First-principles data

According to DFT-PBEsol, Ti₇V in P6̄m2 has a unit cell dimension a of 2.872 angstrom, a unit-cell parameter c of 18.19 angstrom, a density ρ of 4.933 g/cc and an average nearest-neighbour interatomic distance of 2.793 angstrom.

At the DFT-PBEsol level, TiSiO4 in Cmmm (-1.5% biaxial strain in the (010) plane) shows a unit cell dimension a of 6.145 angstrom, a lattice constant b of 6.313 angstrom, a unit-cell parameter c of 2.744 angstrom, a density ρ of 4.366 g/cc, an average nearest-neighbour interatomic distance of 1.801 angstrom and a minimum first-shell coordination distance d_min of Ti of 1.889 angstrom.